Zr2AlC MAX phase in P6_3/mmc, (11-20) slab, 6.6 Å thick film
functional: PBEsol
N(E) within ~0.2 eV of E_F: 0.680 states/eV per atom

PtNiSi2 in Pmn2_1, (100) slab, 10.6 Å thick film
functional: PBE
N(E) within ~0.2 eV of E_F: 0.367 states/eV per atom

AuZnGa in P-62m, (10-10) slab, 12.5 Å thick film
functional: r²SCAN
N(E) within ~0.2 eV of E_F: 0.346 states/eV per atom

MnBi in P63/mmc, (10-10) surface, 14.6 Å film
functional: WC
N(E) within ~0.2 eV of E_F: 0.491 states/eV per atom
degree of spin polarisation around E_F: 0.16 %
highest spin moment of any atom: 3.545 Bohr magnetons